Calculated properties

At the PBEsol level, Mg2NiAg [Fm-3m] shows a near-Fermi-level density of states (DOS, window half-width ≈ 0.2 eV) of 0.429 states/eV per atom, a Fermi velocity averaged over the Fermi surface of 7.931 10⁵ m/s, a Voigt–Reuss–Hill shear modulus of 31.83 GPa, a Hill-averaged Young's modulus of 84.77 GPa, an elastic stiffness constant C11 of 99.74 GPa and an elastic stiffness constant C12 of 75.83 GPa.